Simulation summary

silver at the Σ13 (314̄0)[0001] symmetric tilt boundary of hexagonal close-packed Ru, one solute atom per 0.83 nm² / PBEsol (remark: only its sign in r2SCAN was checked against measurements) / Δ(2γ_int) per solute atom in the Rice-Wang model, solute at its most stable site on either fracture surface (negative = embrittling) -1.34 eV
manganese at the coincidence-lattice interface between Ru(0001) and the N-terminated (0001̄) face of wurtzite-structure AlN, one solute atom per 0.76 nm², matched at 4:3 surface cells, rotated by 30°, AlN strained by 0.5% and 0.5% / r2SCAN (remark: this method missed its lab check; an idealized interface, with no sites tried inside the AlN) / ΔW_sep per solute atom (Rice-Wang), solute on the Ru fracture surface, negative for embrittlement 0.05 eV / change in work of separation per unit area (solute on the Ru fracture surface) 0.01 J m⁻²
O on an interstitial site of the Si-terminated NiSi₂(111) / N-terminated TiN(111) coincidence interface, one solute atom per 0.88 nm², matched at 7:12 surface cells, rotated by 10.9°, TiN strained by -2.8% and -2.8% / RPBE (remark: the same calculation in r2SCAN missed its lab check; an idealized interface, with no sites tried inside the TiN; the fracture surfaces are metastable; the conductor would break within itself first) / Rice-Wang embrittlement energy per solute atom, signed negative for embrittlers and positive for cohesion enhancers, solute ending up on the NiSi₂ fracture surface -1.13 eV
tantalum at the Σ13 (320)[001] symmetric tilt boundary of face-centered cubic Cu, one solute atom per 0.69 nm² / RPBE (remark: only its sign in r2SCAN was checked against measurements) / Rice-Wang strengthening energy per solute atom (positive = strengthening, negative = embrittling), solute left at its as-cleaved site 1.59 eV
Ti at the Ir(111)/bilayer graphene coincidence interface, one solute atom per 0.83 nm², matched at 13:16 surface cells, rotated by 13.9°, graphene strained by -0.5% and -0.5% / RPBE+D4 (remark: the same calculation in r2SCAN missed its lab check; an idealized interface, with no sites tried inside the graphene) / ΔW_sep per solute atom (Rice-Wang), solute on the Ir fracture surface, negative for embrittlement 0.03 eV
interstitial N at the coincidence interface of tetragonal MoSi2(110) with N-terminated WC-type TaN(0001), one solute atom per 0.71 nm², matched at 4:9 surface cells, rotated by 0.1°, TaN strained by 2.8% and 2.5% / PBEsol (remark: the same calculation in r2SCAN missed its lab check; an idealized interface, with no sites tried inside the TaN; the fracture surfaces are metastable) / Rice-Wang embrittlement energy per solute atom, signed negative for embrittlers and positive for cohesion enhancers, solute ending up on the MoSi₂ fracture surface -1.47 eV
Ru substituting for Ni at the (011) twin boundary in MnP-type NiSi, one solute atom per 0.66 nm² / r2SCAN (remark: not checked against measurements) / Δ(2γ_int) per solute atom in the Rice-Wang model, solute at its most stable site on either fracture surface (negative = embrittling) 0.13 eV / ΔW_sep per unit area with the solute on its preferred fracture surface, at the most stable site 0.03 J m⁻² / surface segregation energy from a substitutional site in bulk NiSi, solute at its most stable site on either fracture surface (negative if bound) 0.06 eV
silver at the Σ7 (321)[1̄11] symmetric tilt grain boundary in fcc rhodium, one solute atom per 0.81 nm² / PBEsol (remark: only its sign in r2SCAN was checked against measurements) / Rice-Wang strengthening energy per solute atom (positive = strengthening, negative = embrittling), solute left at its as-cleaved site -0.74 eV
interstitial N at the coincidence interface of C54 TiSi2(001) with Si-terminated 3C-SiC(111), one solute atom per 0.59 nm², matched at 3:7 surface cells, rotated by 10.7°, SiC strained by 1.6% and 1%, with a the shortest axis and c the longest / r2SCAN (remark: this method missed its lab check; an idealized interface, with no sites tried inside the SiC; may depend strongly on the coverage) / Rice-Wang embrittlement energy per solute atom, signed negative for embrittlers and positive for cohesion enhancers, solute ending up on the TiSi₂ fracture surface 0.20 eV / change in work of separation per unit area, solute on the TiSi₂ fracture surface 0.05 J m⁻²
Mn at the coincidence interface of Cu(111) with two sheets of 2H-MoS2, one solute atom per 1.04 nm², matched at 19:12 surface cells, rotated by 6.6°, MoS2 strained by -0.2% and -0.2% / RPBE+D4 (remark: the same calculation in r2SCAN missed its lab check; an idealized interface, with no sites tried inside the MoS2) / ΔW_sep per solute atom (Rice-Wang), solute on the Cu fracture surface, negative for embrittlement -0.10 eV
Ge at the Σ5 (001) twist grain boundary in fcc Ir, one solute atom per 0.74 nm² / PBEsol (remark: only its sign in r2SCAN was checked against measurements) / Δ(2γ_int) per solute atom in the Rice-Wang model, solute at its most stable site on either fracture surface (negative = embrittling) -1.81 eV
Ta substituting for Al at the Σ5 (310)[001] symmetric tilt grain boundary in RhAl with the CsCl structure, one solute atom per 0.84 nm² / RPBE (remark: not checked against measurements) / Rice-Wang strengthening energy per solute atom (positive = strengthening, negative = embrittling), solute left at its as-cleaved site 0.50 eV
B in an interstitial site at the NiAl(110)–Ru(0001) coincidence boundary, one solute atom per 0.93 nm², matched at 8:15 surface cells, rotated by 30°, Ru strained by -0.2% and -2.2% / r2SCAN (remark: this method missed its lab check; an idealized interface, with no sites tried inside the Ru; the conductor would break within itself first) / ΔW_sep per solute atom (Rice-Wang), solute on the Ru fracture surface, negative for embrittlement 0.14 eV / change in work of separation per unit area (solute on the Ru fracture surface) 0.02 J m⁻²
As at the Cu/TiN coincidence phase boundary with (111) planes facing each other and N-terminated TiN, one solute atom per 0.66 nm², matched at 4:3 surface cells, rotated by 30°, TiN strained by -2.4% and -2.4% / RPBE (remark: the same calculation in r2SCAN missed its lab check; an idealized interface, with no sites tried inside the TiN) / Rice-Wang embrittlement energy per solute atom, signed negative for embrittlers and positive for cohesion enhancers, solute ending up on the TiN fracture surface -1.11 eV
substitutional Co on Ni sites at the NiAl(110)/3C-SiC(111) interface (Si-terminated SiC), one solute atom per 1.16 nm², matched at 10:14 surface cells, rotated by 10.9°, SiC strained by 1.4% and -0.6% / RPBE (remark: the same calculation in r2SCAN missed its lab check; an idealized interface, with no sites tried inside the SiC; includes a transfer of charge that parted faces wouldn't have) / Rice-Wang embrittlement energy per solute atom, signed negative for embrittlers and positive for cohesion enhancers, solute ending up on the SiC fracture surface 1.24 eV
Co at the coherent Ir(111)/Ru(0001) interface, one solute atom per 0.77 nm², matched at 1:1 surface cells, rotated by 0°, Ru strained by 0.5% and 0.5% / r2SCAN (remark: this method missed its lab check; an idealized interface, with no sites tried inside the Ru; the conductor would break within itself first) / ΔW_sep per solute atom (Rice-Wang), solute on the Ru fracture surface, negative for embrittlement 0.75 eV / change in work of separation per unit area (solute on the Ru fracture surface) 0.16 J m⁻²
Ru at the Ir(111)/TaN(0001) coincidence interface with N-terminated WC-type TaN, one solute atom per 1.02 nm², matched at 16:13 surface cells, rotated by 13.9°, TaN strained by 2.7% and 2.7% / RPBE (remark: the same calculation in r2SCAN missed its lab check; an idealized interface, with no sites tried inside the TaN; the fracture surfaces are metastable) / Rice-Wang embrittlement energy per solute atom, signed negative for embrittlers and positive for cohesion enhancers, solute ending up on the TaN fracture surface 1.22 eV
interstitial N at the coincidence interface of tetragonal MoSi2(110) with β-Si3N4(0001), one solute atom per 0.53 nm², matched at 3:1 surface cells, rotated by 29.9°, Si3N4 strained by 3.1% and 2.8% / RPBE (remark: the same calculation in r2SCAN missed its lab check; an idealized interface, with no sites tried inside the Si3N4; the fracture surfaces are metastable) / Rice-Wang embrittlement energy per solute atom, signed negative for embrittlers and positive for cohesion enhancers, solute ending up on the MoSi₂ fracture surface -0.11 eV
silver at the coincidence-lattice interface of copper (111) with the oxygen-terminated (0001) face of α-phase Al₂O₃, one solute atom per 0.72 nm², matched at 13:4 surface cells, rotated by 13.9°, Al2O3 strained by -4.2% and -4.2% / RPBE (remark: the same calculation in r2SCAN missed its lab check; an idealized interface, with no sites tried inside the Al2O3; the host has moments that may be an artifact; the conductor would break within itself first; the fracture surfaces are metastable; the bare oxygen-rich face may have a lower form) / ΔW_sep per solute atom (Rice-Wang), solute on the Cu fracture surface, negative for embrittlement -0.70 eV
Mo at the coincidence interface of Rh(111) with Ta-terminated WC-type TaN(0001), one solute atom per 1.00 nm², matched at 16:13 surface cells, rotated by 13.9°, TaN strained by 1.5% and 1.5% / PBEsol (remark: the same calculation in r2SCAN missed its lab check; an idealized interface, with no sites tried inside the TaN; the conductor would break within itself first) / ΔW_sep per solute atom (Rice-Wang), solute on the Rh fracture surface, negative for embrittlement -0.42 eV
F (interstitial) at the commensurate heterointerface of Al₃Sc(111) with the N-terminated (0001̄) surface of wurtzite AlN, one solute atom per 1.16 nm², matched at 4:13 surface cells, rotated by 13.9°, AlN strained by 3.2% and 3.2% / PBEsol (remark: the same calculation in r2SCAN missed its lab check; an idealized interface, with no sites tried inside the AlN; the conductor would break within itself first; the fracture surfaces are metastable; includes a transfer of charge that parted faces wouldn't have) / Rice-Wang embrittlement energy per solute atom, signed negative for embrittlers and positive for cohesion enhancers, solute ending up on the AlN fracture surface 1.64 eV
Sn at the coincidence interface of Mo(110) with Ru(0001), one solute atom per 1.05 nm², matched at 15:16 surface cells, rotated by 24.7°, Ru strained by 3% and 0.9% / r2SCAN (remark: this method missed its lab check; an idealized interface, with no sites tried inside the Ru) / ΔW_sep per solute atom (Rice-Wang), solute on the Ru fracture surface, negative for embrittlement -1.42 eV / change in work of separation per unit area (solute on the Ru fracture surface) -0.22 J m⁻²
silicon solute at the Σ5 (310)[001] coincidence-site-lattice symmetric tilt boundary in bcc tantalum, one solute atom per 1.04 nm² / PBEsol (remark: only its sign in r2SCAN was checked against measurements; the cut leaves faces that lie above the crystal's plain ones) / Rice-Wang strengthening energy per solute atom (positive = strengthening, negative = embrittling), solute left at its as-cleaved site -0.46 eV
Ag at the Ru/TiN coincidence phase boundary, (0001) plane of Ru against the N-terminated (111) plane of TiN, one solute atom per 1.01 nm², matched at 16:13 surface cells, rotated by 13.9°, TiN strained by 0.3% and 0.3% / RPBE (remark: the same calculation in r2SCAN missed its lab check; an idealized interface, with no sites tried inside the TiN) / ΔW_sep per solute atom (Rice-Wang), solute on the Ru fracture surface, negative for embrittlement -1.29 eV
Mg at the Ir/TiN coincidence phase boundary with (111) planes facing each other and Ti-terminated TiN, one solute atom per 1.02 nm², matched at 16:13 surface cells, rotated by 13.9°, TiN strained by 0.8% and 0.8% / PBEsol (remark: the same calculation in r2SCAN missed its lab check; an idealized interface, with no sites tried inside the TiN; the conductor would break within itself first) / Rice-Wang embrittlement energy per solute atom, signed negative for embrittlers and positive for cohesion enhancers, solute ending up on the TiN fracture surface 0.36 eV
substitutional C on a Si site at the C54 TiSi₂(001)/Ti-terminated TiN(111) coincidence interface, one solute atom per 1.38 nm², matched at 7:19 surface cells, rotated by 4.2°, TiN strained by -3.1% and -3.6%, with a the shortest axis and c the longest / r2SCAN (remark: this method missed its lab check; an idealized interface, with no sites tried inside the TiN; may not be fully relaxed; the host has moments that may be an artifact; the interface was relaxed in a higher electronic state; the fracture surfaces are metastable; the conductor would break within itself first) / Rice-Wang embrittlement energy per solute atom, signed negative for embrittlers and positive for cohesion enhancers, solute ending up on the TiSi₂ fracture surface -0.73 eV / change in work of separation per unit area, solute on the TiSi₂ fracture surface -0.08 J m⁻²
Bi at the Σ3 (112)[11̄0] symmetric tilt grain boundary of bcc Mo, one solute atom per 0.73 nm² / RPBE (remark: only its sign in r2SCAN was checked against measurements) / Rice-Wang strengthening energy per solute atom (positive = strengthening, negative = embrittling), solute left at its as-cleaved site -3.81 eV
silver at the coincidence-lattice interface between Mo(110) and the Si-terminated (111) face of cubic 3C-SiC, one solute atom per 0.84 nm², matched at 6:5 surface cells, rotated by 19.5°, SiC strained by 2.3% and 0.2% / r2SCAN (remark: this method missed its lab check; an idealized interface, with no sites tried inside the SiC) / ΔW_sep per solute atom (Rice-Wang), solute on the Mo fracture surface, negative for embrittlement -1.09 eV / change in work of separation per unit area (solute on the Mo fracture surface) -0.21 J m⁻²
Ge substituting for Cu at the coincidence interface of Al-terminated θ-CuAl2(001) with two sheets of graphene, one solute atom per 1.08 nm², matched at 3:20 surface cells, rotated by 15°, graphene strained by 3.5% and -0.4% / rev-vdW-DF2 (remark: the same calculation in r2SCAN missed its lab check; an idealized interface, with no sites tried inside the graphene) / Rice-Wang embrittlement energy per solute atom, signed negative for embrittlers and positive for cohesion enhancers, solute ending up on the CuAl₂ fracture surface 0.01 eV
MoSi₂ (C11b), (103)[010] symmetric tilt GB, Sb on Si site, one solute atom per 0.99 nm² / r2SCAN (remark: not checked against measurements) / Δ(2γ_int) per solute atom in the Rice-Wang model, solute at its most stable site on either fracture surface (negative = embrittling) -2.40 eV / ΔW_sep per unit area with the solute on its preferred fracture surface, at the most stable site -0.39 J m⁻² / surface segregation energy from a substitutional site in bulk MoSi₂, solute at its most stable site on either fracture surface (negative if bound) -2.45 eV
C-for-Si substitution at the Ti(0001)/Si-terminated CoSi₂(111) CSL interface, one solute atom per 0.86 nm², matched at 7:12 surface cells, rotated by 10.9°, Ti strained by -2.2% and -2.2% / r2SCAN (remark: this method missed its lab check; an idealized interface, with no sites tried inside the Ti; the partner has distorted; the fracture surfaces are metastable; the host has moments that may be an artifact; the interface was relaxed in a higher electronic state; a lower, rearranged form isn't counted; the conductor would break within itself first) / ΔW_sep per solute atom (Rice-Wang), solute on the Ti fracture surface, negative for embrittlement 0.23 eV
C solute atom at the [11̄0]-axis Σ11 symmetric tilt CSL boundary on the (113) plane of fcc Ag, one solute atom per 0.70 nm² / RPBE (remark: only its sign in r2SCAN was checked against measurements) / Δ(2γ_int) per solute atom in the Rice-Wang model, solute at its most stable site on either fracture surface (negative = embrittling) -0.05 eV